With PBEsol, we obtain for HfW [P4/nmm] a ρλ figure of merit for basal-plane transport of 5.772 10⁻¹⁶ Ω m² and a ρλ along the c-axis of 13.62 10⁻¹⁶ Ω m².
With r²SCAN, we obtain for AlNiPtLa [R3m, rhombohedral] a ρλ figure of merit for basal-plane transport of 10.62 10⁻¹⁶ Ω m² and a ρλ along the c-axis of 16.19 10⁻¹⁶ Ω m².
With r²SCAN, we obtain for Ti2AlC [R-3m] a ρλ figure of merit for basal-plane transport of 12.79 10⁻¹⁶ Ω m² and a ρλ along the c-axis of 63.21 10⁻¹⁶ Ω m².
Calculations on CdHf2 [I4/mmm, tetragonal] (in the Hf2Sb lattice) with r²SCAN yield a ρλ figure of merit for basal-plane transport of 10.09 10⁻¹⁶ Ω m² and a ρλ along the c-axis of 14.74 10⁻¹⁶ Ω m².
With PBEsol, we obtain for ZnAgCa2 [P4/mmm, tetragonal] a ρλ figure of merit for basal-plane transport of 10.11 10⁻¹⁶ Ω m², a ρλ along the c-axis of 9.704 10⁻¹⁶ Ω m², a Voigt-Reuss-Hill Poisson ratio ν_VRH of 0.285, a longitudinal acoustic velocity (polycrystalline average) of 3.887 km s⁻¹, a polycrystalline shear wave velocity of 2.132 km s⁻¹ and a Debye temperature (elastic) of 245.8 K.
Calculations on AlMgY2 [P4/mmm, tetragonal] (in the Y2ZnAl lattice) with PBEsol yield a ρλ figure of merit for basal-plane transport of 21.31 10⁻¹⁶ Ω m² and a ρλ along the c-axis of 17.76 10⁻¹⁶ Ω m².
Calculations on ZrCaB4 [P6/mmm, hexagonal] with PBEsol yield a ρλ figure of merit for basal-plane transport of 12.78 10⁻¹⁶ Ω m², a ρλ along the c-axis of 19.00 10⁻¹⁶ Ω m², a Voigt-Reuss-Hill Poisson ratio ν_VRH of 0.142, a longitudinal acoustic velocity (polycrystalline average) of 9.447 km s⁻¹, a polycrystalline shear wave velocity of 6.100 km s⁻¹ and a Debye temperature (elastic) of 896.7 K.
Calculations on CuAgZr2 [P4mm, tetragonal] with r²SCAN yield a ρλ figure of merit for basal-plane transport of 11.38 10⁻¹⁶ Ω m² and a ρλ along the c-axis of 15.12 10⁻¹⁶ Ω m².
Calculations on HfZrGe [P4/nmm] with PBEsol yield a ρλ figure of merit for basal-plane transport of 14.92 10⁻¹⁶ Ω m², a ρλ along the c-axis of 16.63 10⁻¹⁶ Ω m² and a Voigt-Reuss-Hill Poisson ratio ν_VRH of 0.296.
With r²SCAN, we obtain for RuNbGe [P-6m2, hexagonal] a ρλ figure of merit for basal-plane transport of 15.20 10⁻¹⁶ Ω m² and a ρλ along the c-axis of 6.305 10⁻¹⁶ Ω m².
With PBEsol, we obtain for Mg2LaZn3 [P6/mmm] a ρλ figure of merit for basal-plane transport of 18.39 10⁻¹⁶ Ω m², a ρλ along the c-axis of 11.65 10⁻¹⁶ Ω m², a Voigt-Reuss-Hill Poisson ratio ν_VRH of 0.230, a longitudinal acoustic velocity (polycrystalline average) of 4.526 km s⁻¹, a polycrystalline shear wave velocity of 2.682 km s⁻¹ and a Debye temperature (elastic) of 326.7 K.
Calculations on Ga3ZnCa [I-4m2, tetragonal] with PBEsol yield a ρλ figure of merit for basal-plane transport of 15.58 10⁻¹⁶ Ω m², a ρλ along the c-axis of 37.63 10⁻¹⁶ Ω m², a Voigt-Reuss-Hill Poisson ratio ν_VRH of 0.245, a longitudinal acoustic velocity (polycrystalline average) of 4.553 km s⁻¹, a polycrystalline shear wave velocity of 2.647 km s⁻¹ and a Debye temperature (elastic) of 329.3 K.
Calculations on PtZn2In [I-4m2] with r²SCAN yield a ρλ figure of merit for basal-plane transport of 13.40 10⁻¹⁶ Ω m² and a ρλ along the c-axis of 21.67 10⁻¹⁶ Ω m².
Calculations on ZnAgHf [P4/nmm, tetragonal] with PBEsol yield a ρλ figure of merit for basal-plane transport of 12.70 10⁻¹⁶ Ω m², a ρλ along the c-axis of 14.88 10⁻¹⁶ Ω m², a Voigt-Reuss-Hill Poisson ratio ν_VRH of 0.336, a longitudinal acoustic velocity (polycrystalline average) of 3.940 km s⁻¹, a polycrystalline shear wave velocity of 1.957 km s⁻¹ and a Debye temperature (elastic) of 252.8 K.
Calculations on AlZr2Ti [I4/mmm, tetragonal] (in the ScZr2Al lattice) with r²SCAN yield a ρλ figure of merit for basal-plane transport of 12.07 10⁻¹⁶ Ω m² and a ρλ along the c-axis of 27.86 10⁻¹⁶ Ω m².
With PBEsol, we obtain for ordered TaW0.5Mo1.5 [P4/mmm, tetragonal] a ρλ figure of merit for basal-plane transport of 8.045 10⁻¹⁶ Ω m², a ρλ along the c-axis of 8.195 10⁻¹⁶ Ω m², a Voigt-Reuss-Hill Poisson ratio ν_VRH of 0.311, a longitudinal acoustic velocity (polycrystalline average) of 5.388 km s⁻¹, a polycrystalline shear wave velocity of 2.824 km s⁻¹ and a Debye temperature (elastic) of 372.7 K.
With PBEsol, we obtain for WHfGe2Si2 [P4mm, tetragonal] a ρλ figure of merit for basal-plane transport of 12.86 10⁻¹⁶ Ω m², a ρλ along the c-axis of 27.83 10⁻¹⁶ Ω m², a Voigt-Reuss-Hill Poisson ratio ν_VRH of 0.193, a longitudinal acoustic velocity (polycrystalline average) of 5.732 km s⁻¹, a polycrystalline shear wave velocity of 3.535 km s⁻¹ and a Debye temperature (elastic) of 468.1 K.
Calculations on Rh3Cu [I4/mmm, tetragonal] with r²SCAN yield a ρλ figure of merit for basal-plane transport of 5.366 10⁻¹⁶ Ω m² and a ρλ along the c-axis of 10.77 10⁻¹⁶ Ω m².
With PBEsol, we obtain for Ti2BaP2 [I4/mmm, tetragonal] a ρλ figure of merit for basal-plane transport of 12.37 10⁻¹⁶ Ω m², a ρλ along the c-axis of 16.55 10⁻¹⁶ Ω m², a Voigt-Reuss-Hill Poisson ratio ν_VRH of 0.279, a longitudinal acoustic velocity (polycrystalline average) of 4.922 km s⁻¹, a polycrystalline shear wave velocity of 2.726 km s⁻¹ and a Debye temperature (elastic) of 326.9 K.
With PBEsol, we obtain for ZrAg5 [P-62m] a ρλ figure of merit for basal-plane transport of 10.43 10⁻¹⁶ Ω m², a ρλ along the c-axis of 14.68 10⁻¹⁶ Ω m², a Voigt-Reuss-Hill Poisson ratio ν_VRH of 0.354, a longitudinal acoustic velocity (polycrystalline average) of 4.204 km s⁻¹, a polycrystalline shear wave velocity of 2.001 km s⁻¹ and a Debye temperature (elastic) of 258.6 K.
Calculations on ordered ScTe0.5Se0.5 [P-6m2, hexagonal] with r²SCAN yield a ρλ figure of merit for basal-plane transport of 26.74 10⁻¹⁶ Ω m², a ρλ along the c-axis of 18.64 10⁻¹⁶ Ω m² and an E − E(P63/mmc) of 65.86 meV per atom.
With r²SCAN, we obtain for InAu2Pd [P4/mmm, tetragonal] a ρλ figure of merit for basal-plane transport of 9.455 10⁻¹⁶ Ω m² and a ρλ along the c-axis of 9.939 10⁻¹⁶ Ω m².
With r²SCAN, we obtain for CuYSi [P-6m2, hexagonal] (remark: doubtful: it relaxed to a cell whose proportions differ from the given one's by over 8%) a ρλ figure of merit for basal-plane transport of 13.88 10⁻¹⁶ Ω m² and a ρλ along the c-axis of 16.74 10⁻¹⁶ Ω m².
With r²SCAN, we obtain for CuGePAs [R3m, rhombohedral] a ρλ figure of merit for basal-plane transport of 16.03 10⁻¹⁶ Ω m² and a ρλ along the c-axis of 41.07 10⁻¹⁶ Ω m².
Calculations on HfLaP2 [R-3m, rhombohedral] (in the SrHfP2 lattice) with PBEsol yield a ρλ figure of merit for basal-plane transport of 14.80 10⁻¹⁶ Ω m² and a ρλ along the c-axis of 17.52 10⁻¹⁶ Ω m².
With r²SCAN, we obtain for Ir2RuW [P4/mmm, tetragonal] (in the WRuNi2 lattice) a ρλ figure of merit for basal-plane transport of 9.802 10⁻¹⁶ Ω m² and a ρλ along the c-axis of 8.859 10⁻¹⁶ Ω m².
With PBEsol, we obtain for AgW4 [I4/mmm, tetragonal] a ρλ figure of merit for basal-plane transport of 12.00 10⁻¹⁶ Ω m², a ρλ along the c-axis of 10.50 10⁻¹⁶ Ω m², a Voigt-Reuss-Hill Poisson ratio ν_VRH of 0.351, a longitudinal acoustic velocity (polycrystalline average) of 4.538 km s⁻¹, a polycrystalline shear wave velocity of 2.171 km s⁻¹ and a Debye temperature (elastic) of 288.7 K.
With r²SCAN, we obtain for AuBa [P6_3/mmc, hexagonal] (remark: doubtful) a ρλ figure of merit for basal-plane transport of 30.90 10⁻¹⁶ Ω m².
Calculations on CuTaTi [P4/nmm, tetragonal] with PBEsol yield a ρλ figure of merit for basal-plane transport of 5.984 10⁻¹⁶ Ω m², a ρλ along the c-axis of 18.40 10⁻¹⁶ Ω m², a Voigt-Reuss-Hill Poisson ratio ν_VRH of 0.320, a longitudinal acoustic velocity (polycrystalline average) of 4.836 km s⁻¹, a polycrystalline shear wave velocity of 2.490 km s⁻¹ and a Debye temperature (elastic) of 335.5 K.
With PBEsol, we obtain for Ni3LaSi [P4mm, tetragonal] a ρλ figure of merit for basal-plane transport of 12.83 10⁻¹⁶ Ω m², a ρλ along the c-axis of 12.20 10⁻¹⁶ Ω m², a Voigt-Reuss-Hill Poisson ratio ν_VRH of 0.357, a longitudinal acoustic velocity (polycrystalline average) of 4.975 km s⁻¹, a polycrystalline shear wave velocity of 2.344 km s⁻¹ and a Debye temperature (elastic) of 316.2 K.
With r²SCAN, we obtain for AlCa2Ba [P4/mmm, tetragonal] a ρλ figure of merit for basal-plane transport of 15.69 10⁻¹⁶ Ω m² and a ρλ along the c-axis of 15.69 10⁻¹⁶ Ω m².
Calculations on Mg2ScAg [P4mm] (on the lattice of Mg2ScCu) with PBEsol yield a ρλ figure of merit for basal-plane transport of 10.34 10⁻¹⁶ Ω m² and a ρλ along the c-axis of 12.08 10⁻¹⁶ Ω m².